Calculated properties

Task: estimate the r²SCAN result for an O vacancy with added 2 H near the interface of HfO2 on Si(001) (0.3 Å into the amorphous HfO2 from interface 1, the upper (001) face of Si against HfO2) (remark: one site in one model; one charge is only metastable; the same calculation in HSE06 missed its lab check).
Answer: transition level above valence band of Si (+1/0) -1.09 eV

Task: estimate the HSE06 result for a vacancy of N in beta-Si3N4 [P63/m] (charge +2, spin 1/2, on the N site with 3 Si at a mean 1.73 Å, about Cs symmetry, nucleus: Si with 4 N at 1.72 to 1.76 Å, 2.96 Å from the atom with the most spin, mean of 4 alike) (remark: this charge is never the stable one; the isotropic part lacks core polarization).
Answer: isotropic ²⁹Si hyperfine coupling a -5.39 MHz and axial ²⁹Si hyperfine coupling b (A∥ = a + 2b) -0.36 MHz

Task: estimate the rev-vdW-DF2//r2SCAN+rVV10 result for the removal of one surface atom as Cu(g) on initially bare Cu(110), after adsorbing 8.4 Br per nm² (0.72 nm² cell) (remark: not checked against measurements; an upper bound).
Answer: removal energy (at the easiest site found, with any ligands taken from the surface) 3.65 eV

Q: What does optB88-vdW//rev-vdW-DF2 give for SiOC(CH₃)(CHC(CH₃)(O))* → acac* + Si* on the Rh(111) surface (acac: acetylacetonate) (remark: not checked against measurements)?
A: The reaction energy (each species adsorbed separately) is 0.29 eV.